compound  symmetry  system  theory  remark  result
cubic ordered HgTe0.75S0.25  #215  -  LDA  doubtful: it includes the strain energy of another functional's geometry  E_mix (ref. HgTe and HgS, both F-43m) 22.61 meV per atom
monoclinic Zr3TiSe2Te6  #10  +1% biaxial strain in the (001) plane  r2SCAN+D3(BJ)  -  V/N 29.3 Å³/atom
tetragonal ordered AuMg0.5Zn0.5  #123  on the lattice of Au2AgZn  PBEsol  doubtful  ⟨v_F⟩ 11.25 10⁵ m/s
trigonal LiIrSe2  #164  -  SevenNet-l3i5 (machine-learned potential)  -  G_VRH 17.93 GPa; isotropic Young's modulus in the Voigt–Reuss–Hill (VRH) scheme 48.02 GPa; C11 104.9 GPa; C12 47.85 GPa; C13 28.33 GPa; C33 57.65 GPa
Ca2ZnCd3Ga2Al2  C2  +1.5% shear strain between [001] and [010]  SevenNet-0 (machine-learned potential)  -  lowest q = 0 optical phonon frequency ν_opt (minus sign if imaginary) 33.95 cm-1
rhombohedral Hg2Zn5S5Te2  #160  -  r2SCANh+SOC  -  theoretical VBM–CBM gap 0.42 eV
rhombohedral CdAl4As4S  #160  +1% biaxial strain in the (10-10) plane, other dimensions held  HSE06  -  theoretical VBM–CBM gap 2.24 eV
cubic CrGe4  #229  -  MACE-MPA-0 (machine-learned potential)  -  bulk modulus 82 GPa
orthorhombic In2Ga2AsSb3  #25  -  PET-OMat-S (machine-learned potential)  without LO-TO splitting  highest phonon wavenumber at q = 0 (without LO–TO splitting) 210 cm-1
MgHg2ZnSe4  R3m  +2.4% uniaxial strain along [0001], other dimensions held  LDA  -  strain energy 4.105 meV per atom; σ_uniaxial (tensile > 0) 2.103 GPa
monoclinic BiSbSeTe2  #10  -1.5% uniaxial strain along [010]  rVV10  -  strain energy 1.241 meV per atom; σ_uniaxial (tensile > 0) -0.795 GPa
trigonal NaGeO6I  #149  -  TASK  -  theoretical E_g^dir 4.432 eV